ZrF4 (C2/c): theory against experiment

Cohesive energy
- calculated, r²SCAN: 5.88 eV/atom
- measured: 5.85 eV per atom (heats of formation)

Formation energy
- calculated, r²SCAN: -4.039 eV/atom
- measured: -445 kcal/mol, or -3.86 eV/atom (formation enthalpy, single crystal, 298 K)

Density
- calculated, r²SCAN: 4.53 g/cm³
- measured: 4.6 g/cm³ (monoclinic, single crystal)
- measured: 4.66 g/cm³ (X-ray)
- measured: 4.5 g/cm³
- measured: 4.54 g/cm³ (monoclinic)